ordered Hf0.5Ti0.5Se2(001) surface [P2/m] by RPBE -> adsorption energy of atomic hydrogen at the GGA-RPBE level 0.92 eV
Zr4CN3 [R-3m], (01-18) surface by RPBE -> adsorption energy of atomic hydrogen at the GGA-RPBE level -0.03 eV, ΔE_OH* (RPBE) -1.321 eV, difference in adsorption energy (H minus OH) calculated with the RPBE functional 1.29 eV
B1 Hf4 N2(31-1) surface [C2/m], slab: large by RPBE -> adsorption energy of atomic hydrogen at the GGA-RPBE level -0.65 eV
C15 HoRh2(311) surface by RPBE -> adsorption energy of atomic hydrogen at the GGA-RPBE level -0.71 eV, ΔE_CO* (RPBE) -2.349 eV, difference in adsorption energy (H minus CO) calculated with the RPBE functional 1.64 eV
Al1 Ir1 Sc1(210) surface [Pnma] by RPBE -> adsorption energy of atomic hydrogen at the GGA-RPBE level -0.42 eV, ΔE_CO* (RPBE) -1.58 eV, difference in adsorption energy (H minus CO) calculated with the RPBE functional 1.16 eV
Cd1 Gd2 Ru1(111) surface [Fm-3m], slab: large by RPBE -> adsorption energy of atomic hydrogen at the GGA-RPBE level -0.71 eV, ΔE_CO* (RPBE) -2.411 eV, difference in adsorption energy (H minus CO) calculated with the RPBE functional 1.70 eV
Tb2Ni12Ge7 [P-6], (10-10) surface by RPBE -> adsorption energy of atomic hydrogen at the GGA-RPBE level -0.67 eV, ΔE_CH3* (RPBE) 0.52 eV, difference in adsorption energy (H minus CH3) calculated with the RPBE functional -1.20 eV
LiMnZn6 [P4/mmm], (112) surface by RPBE -> adsorption energy of atomic hydrogen at the GGA-RPBE level 0.34 eV, ΔE_OH* (RPBE) -0.21 eV, difference in adsorption energy (H minus OH) calculated with the RPBE functional 0.55 eV
MgCd5 [P-62m], (0001) surface by RPBE (remark: relaxed again to a volume 10% larger than its try's) -> adsorption energy of atomic hydrogen at the GGA-RPBE level 0.65 eV
Nd1 Rh2 Sn4(100) surface [Pnma] by RPBE -> adsorption energy of atomic hydrogen at the GGA-RPBE level 0.00 eV, ΔE_CO* (RPBE) -0.971 eV, difference in adsorption energy (H minus CO) calculated with the RPBE functional 0.97 eV
Fe5 Ge1(0001) surface [P-3m1] by RPBE -> adsorption energy of atomic hydrogen at the GGA-RPBE level -0.35 eV, ΔE_CO* (RPBE) -1.16 eV, difference in adsorption energy (H minus CO) calculated with the RPBE functional 0.81 eV
Zr3N2 [R-3m], (0001) surface, slab: large by RPBE -> adsorption energy of atomic hydrogen at the GGA-RPBE level -1.287 eV